Calculated properties

Formula & Space group & Functional & Ratio of the density of states at the Fermi level to its mean on the fuller side & Mean density of states on the fuller side [per eV per atom] \\
\hline
Zr2PbC & P63/mmc & DFT-PBEsol & 0.84 & 0.52 \\